First-principles data

Q: What does r2SCAN give for La6NiRhIr2 (space group R3)?
A: The nearest neighbours (La–Ni) is 2.84 Å, the nearest neighbours (La–Rh) is 2.88 Å and the nearest neighbours (La–Ir) is 2.89 Å.

Task: estimate the r2SCAN result for Rb2CdSnSe4 (space group I-42m).
Answer: r2SCAN gap without the coupling 2.25 eV

Task: estimate the r2SCAN result for Ag3NiSb3S8 (space group R-3m).
Answer: states at the Fermi level 0.25 per eV per atom

Q: What does r2SCAN give for Co2NiIr (space group P2/m)?
A: The volume is 11.8 Å³/atom.